## reaction Ru(EtCp)2* → Ru(cyclo[C(CHCH3)CHCHCHCH])(EtCp)* + H* on Ru(0001) precovered with 10.1 H per nm², 1.59 nm² cell
RPBE//rev-vdW-DF2 results
remark: the search may have missed a lower arrangement of the layer; the reactant is unbound in this method, so this means little
energy barrier for the surface reaction from the adsorbed initial state: 0.83 eV